We ran LDA on r2SCAN+rVV10 geometries on an unsupported 6-cation-layer slab model of the rutile (P42/mnm) GeO2 (101) surface (2×1 cell, 2 × (O → 2 F) on each face, 46 Å² cell) (remark: not checked against measurements) and found that its surface energy (mean of both faces, relative to the crystal and free HF and H2O at 0 K) is 0.70 J/m2, its energy relative to the bulk rutile (P42/mnm) phase and free HF and H2O at 0 K is 167.7 meV per cation, its energy change from the bare film (per O replaced by 2 F, taking up HF and giving off H2O, negative if favorable) is -1.805 eV and its magnitude of the difference between its faces' vacuum levels is 0.00 eV.

When the band of the antisymmetric deformation of CH3 bonded to N (mixed with the umbrella of CH3 bonded to N; 12 modes per cell) at the reacting site after the step La-O-H* + Hf(NMe2)4 → La-O-Hf(NMe2)3* + HNMe2 (earlier: LaCp3 binds at O-H and loses Cp as CpH, then H2O replaces the grafted group's Cp with OH, releasing CpH (twice)) on α-cristobalite SiO2(101) with 4.9 single silanols per nm² (1.6 nm² cell) is calculated with rev-vdW-DF2 (remark: not checked against measurements; other bonds also changed, which the equation doesn't show; the product may have lower forms), the infrared intensity (per cell, field normal to the surface) is 19 km/mol.